{"compound": "melt-quenched amorphous InGaZnO4 (quench rate 270 K/ps)", "system": "Zn atom (bonded to 4 O; 3.32 Å from the defect) at interstitial H (charge -1; as a hydroxyl; nearest metals Zn at 2.6 Å, In at 2.7 Å, In at 2.7 Å, In at 2.7 Å and In at 2.9 Å)", "method": "HSE06 on r2SCAN geometries", "remark": "such values missed their lab check; a learned potential made the glass; it may ionize in a larger cell; metals trap two of the electrons, and in HSE06 such forms are almost never as stable as charge +1", "electric quadrupole interaction constant C_Q(⁶⁷Zn) [MHz]": -23.3}